Computed values

Formula & Space group & System & Functional & Result \\
\hline
Mn2IrO6 & P2_1/c & - & r²SCAN+U & maximum local magnetic moment 2.58 Bohr magnetons; volume magnetization μ_0M 0.00 T; energy gain of the FM state over the most stable alternative spin configuration -13 meV per magnetic atom \\
WMn2B4 & Immm & (110) slab & r²SCAN & WF 4.73 eV \\
VO(NO3)2 & P4/ncc & - & r²SCAN+U+rVV10 & mass per unit volume 2.46 g/cm³; energy above the lowest-energy combination of other phases 105 meV per atom \\
KNiO2 & P-1 & - & r²SCAN & heat of formation -1.32 eV atom⁻¹ \\